PdPt2Au2Ag (No. 38) / TPSS / density of states within about 0.4 eV of the Fermi level 0.555 states/eV per atom
In4SeS3 (No. 221) / LDA / density of states within about 0.4 eV of the Fermi level 0.453 states/eV per atom / shear modulus (Hill average) 17.38 GPa / Young's modulus (Hill average) 48.14 GPa / Poisson's ratio (Hill average) 0.385 / longitudinal speed of sound in a polycrystal 3.937 km/s / transverse speed of sound in a polycrystal 1.705 km/s
Pd6GeSi2 (No. 143) / r²SCAN+rVV10 / density of states within about 0.4 eV of the Fermi level 0.219 states/eV per atom
Hf4TlSn2 (No. 65) / PBE / density of states within about 0.4 eV of the Fermi level 0.536 states/eV per atom
TaWTe4 (No. 187), As_Te center (next to 3 W), on 1 of 16 sublattice sites / rev-vdW-DF2 (remark: doubtful: the average over energy may be far from the value at the Fermi level itself, and can even change the other way) / density of states within about 0.4 eV of the Fermi level 0.520 states/eV per atom
Sn (No. 194), P_Sn center (site 1 of 2), P doping level: 12.5% / TPSS (remark: doubtful) / density of states within about 0.4 eV of the Fermi level 0.216 states/eV per atom
ZrTiSn2 (Pmn21), In substituting for Sn (10-fold site), 1 in 16 / PBEsol / density of states within about 0.4 eV of the Fermi level 0.533 states/eV per atom
Ti3PtSi4 (No. 6), Al_Si center (site 2 of 4), Al doping level: 6.25% / r2SCAN / density of states within about 0.4 eV of the Fermi level 0.536 states/eV per atom
Hf2MoWO10 (Cm), neutral O vacancy (site 7 of 8), 28-atom cell / r2SCAN / density of states within about 0.4 eV of the Fermi level 0.100 states/eV per atom
body-centered cubic Na / PBEsol / density of states within about 0.4 eV of the Fermi level 0.463 states/eV per atom / shear modulus (Hill average) 3.09 GPa / Young's modulus (Hill average) 8.26 GPa / elastic constant C11 9.50 GPa / elastic constant C12 7.78 GPa / elastic constant C44 6.73 GPa; vs experiment: shear modulus = 2.53 GPa (bcc, 298 K), Young's modulus = 6.8 GPa (bcc, 298 K), C11 = 7.39 GPa (bcc, single crystal), C12 = 6.2 GPa (single crystal, 298 K, adiabatic), C44 = 4.2 GPa (300 K)
β-Nb2C / LDA / density of states within about 0.4 eV of the Fermi level 0.480 states/eV per atom
PbGeSi4 (No. 156), V_Si^× center (site 2 of 4), 24-site supercell / LDA / density of states within about 0.4 eV of the Fermi level 0.234 states/eV per atom
Ti2TaNbSi8 (No. 8), V_Si^× center (site 4 of 6), 24-site supercell / PBEsol / density of states within about 0.4 eV of the Fermi level 0.291 states/eV per atom
Be (No. 194), V_Be^× center, 72-site supercell / PBEsol / density of states within about 0.4 eV of the Fermi level 0.092 states/eV per atom
In2NAs (No. 160), V_In^× center (3-fold site), (0001) biaxial strain ε = -2% (indexed on the ordered crystal's axes), 28 atoms per cell / PBE / density of states within about 0.4 eV of the Fermi level 0.230 states/eV per atom
Ta8NbWC10 (No. 10) / r2SCAN / density of states within about 0.4 eV of the Fermi level 0.333 states/eV per atom / energy of mixing from Ta4NbC5 and Ta4WC5 in the R-3m structure -2.454 meV/atom
monoclinic BaBiO3 (No. 12) / PBE+D3 / density of states within about 0.4 eV of the Fermi level 0.049 states/eV per atom
Ti2CrN3 (No. 164) / PBE / density of states within about 0.4 eV of the Fermi level 0.460 states/eV per atom / spin polarisation near the Fermi level 5.59 % / largest spin moment on one atom 2.279 μB
HgMnO3 (No. 221), Ag_Hg center, Ag doping level: 25% / PBEsol+U (remark: doubtful) / density of states within about 0.4 eV of the Fermi level 0.503 states/eV per atom / spin polarisation near the Fermi level 44.50 %
HfZr7C8 (No. 12) / r2SCAN / density of states within about 0.4 eV of the Fermi level 0.137 states/eV per atom
HfTiSe2Te2 (No. 156), Te_Se^× center (next to 3 Ti), 24-site supercell / PBE+D3(BJ) / density of states within about 0.4 eV of the Fermi level 0.352 states/eV per atom
ZrTe2 (No. 164), Li_i^× center, 27-site supercell / r2SCAN / density of states within about 0.4 eV of the Fermi level 0.297 states/eV per atom
Ru5Ir (No. 155) / rSCAN / density of states within about 0.4 eV of the Fermi level 0.812 states/eV per atom
Bi2RuFeO6 (No. 146) / PBE (remark: not the ground state) / density of states within about 0.4 eV of the Fermi level 0.700 states/eV per atom / spin polarisation near the Fermi level 1.00 % / largest spin moment on one atom 3.453 μB